RhNbO4 [I41md]
functional: r²SCAN
D_calc: 6.41 g/cc
energy relative to the most stable decomposition products: 12 meV atom⁻¹
atomisation energy per atom: 5.94 eV/atom

Hg3BeS4 [I-42m]
functional: HSE06+D3
volume per atom: 21.4 A^3/atom